With r2SCAN, we obtain for SnBF4 (P21/c) a mean atoms-in-molecules (AIM) basin volume for Sn of 25.1 Å3, a mean atoms-in-molecules (AIM) basin volume for B of 1.0 Å3 and a mean atoms-in-molecules (AIM) basin volume for F of 13.4 Å3. With r2SCAN, we obtain for rhombohedral Au2NiSr6 (R-3) a main component V_zz of the EFG tensor at Sr of -3.50 ×10²¹ V/m², a Sr quadrupolar asymmetry parameter η_Q of 0.79, a size of the Sr NMR quadrupolar coupling C_Q of 25.8 MHz, a highest NQR transition frequency for Sr of 4.07 MHz, a main component V_zz of the EFG tensor at Ni of -0.71 ×10²¹ V/m² and a Ni quadrupolar asymmetry parameter η_Q of 0.00. With r²SCAN+U, we obtain for cubic VMgTl2F6 (Fm-3m) a μ_0M_s of 0.25 T. With r²SCAN+rVV10, we obtain for monoclinic YTbRb2S4 (P2/m) a formation energy per atom of -2.18 eV/atom. Calculations on (H3O)2UF6 (C2/m) with r²SCAN+rVV10 yield an average net Bader charge per U atom of 2.84 e, an average net Bader charge per O atom of -1.27 e, an average net Bader charge per H atom of 0.70 e and an average net Bader charge per F atom of -0.74 e. With r2SCAN, we obtain for tetragonal CuNi3Sc2Si4 (P-4m2) a ρλ product along the least favorable axis of 14.5 ×10⁻¹⁶ Ω m². Calculations on C18H20N2O6S2 (C2) with r²SCAN+rVV10 yield an effective mass of electrons along the crystallographic c axis of 2.7 m₀ and an electron effective mass perpendicular to the bc plane of 37 m₀. Calculations on hexagonal Cu2Ba2SbP (P-6m2) with r²SCAN+rVV10 yield a formation energy per atom of -0.83 eV/atom. Calculations on monoclinic InZn3Ag6 (P2_1/m) with r2SCAN yield an occupation n_5p per In atom of 2.7 and an E_F-referenced center of mass of the occupied In 5p partial DOS of -3.45 eV. Calculations on tetragonal Co5Nb4Sb5 (I-4) with r2SCAN yield a Nb–Co nearest-neighbor distance of 2.44 Å and a Co–Sb nearest-neighbor distance of 2.50 Å. Calculations on rhombohedral Sn2Ag9Sr (R-3m) with r2SCAN yield an optical absorption per unit volume of a small spherical particle in water between 400 and 700 nm of 22 μm²/μm³ and an optical absorption per unit volume of a small spherical particle in water between 700 and 1350 nm of 2.8 μm²/μm³. With r2SCAN, we obtain for hexagonal Co3FeY2 (P6_3/mmc) an yttrium site moment of -0.34 μ_B, an iron site moment of 2.82 μ_B and a cobalt site moment of 1.67 μ_B. Calculations on Ag3Br2F (Cmc21) with r2SCAN yield an Ag–F nearest-neighbor distance of 2.33 Å and an Ag–Br nearest-neighbor distance of 2.74 Å. Calculations on hexagonal Pt8LaBaB2 (P6/mmm) with r2SCAN yield a reflectance at a wavelength of 450 nm of 52 %, a reflectance at a wavelength of 550 nm of 53 %, a reflectance at a wavelength of 633 nm of 53 % and a reflectance at a wavelength of 650 nm of 53 %. Calculations on BaInIO6 (P312) with r2SCAN yield a size of the In NMR quadrupolar coupling C_Q of 141 MHz, a highest NQR transition frequency for In of 23.5 MHz, a main component V_zz of the EFG tensor at I of 1.57 ×10²¹ V/m², an I quadrupolar asymmetry parameter η_Q of 0.00, a size of the I NMR quadrupolar coupling C_Q of 26.1 MHz and a highest NQR transition frequency for I of 7.83 MHz. With r2SCAN, we obtain for orthorhombic PaON (Pnma) a Pa–N nearest-neighbor distance of 2.29 Å and a Pa–O nearest-neighbor distance of 2.34 Å.